RhCp(CO)2 adsorbed on Si-terminated MnP-type RhSi(011) (axes b < a < c); optB88-vdW//rev-vdW-DF2 (remark: the same calculation in rev-vdW-DF2 missed its lab check on binding energies; some starts fell apart, so it may be short-lived); harmonic free energy of adsorption at 10 Pa (200 °C) -0.59 eV; harmonic free energy of adsorption at 10 Pa (300 °C) -0.30 eV; harmonic free energy of adsorption at 10 Pa (400 °C) -0.01 eV
SiGe (space group F-43m) doped with 7.3×10²⁰ cm⁻³ In occupying 3.12% of the Si sublattice, ordered alloy, periodically repeated neutral dopants, lattice constants fixed at the undoped r2SCAN values, no SOC; r²SCAN (remark: not checked against measurements); dopant scattering potential for holes (rms matrix element times cell volume, between states 0.57 Å⁻¹ apart and 0.34 eV from the band edge) 110 eV Å³